Calculated properties

When a slab model of the orthorhombic Pca21 HfO$_{2}$ (111) surface (free-standing, 6 cation layers) (polar axis c, 1×2 cell, with 2 × (OH⁻ added on the positive face and H⁺ added on the negative face), doped with 1 Si for Hf per 90 Å² cell, dopants in the middle layers) is calculated with r²SCAN+rVV10 (remark: not checked against measurements), the solution energy with α-cristobalite consumed and monoclinic HfO$_{2}$ released is 2.179 eV per Si.

We ran r²SCAN on r²SCAN+rVV10 geometries on a slab model of the monoclinic ZrO$_{2}$ (-111) surface (P21/c, free-standing, 6 cation layers) (with 2 H2O taken up on each face, doped with 1 Si for Zr per 44 Å² cell, dopants in the middle layers) (remark: not checked against measurements) and found that its solution energy with α-cristobalite consumed and monoclinic ZrO$_{2}$ released is 2.120 eV per Si.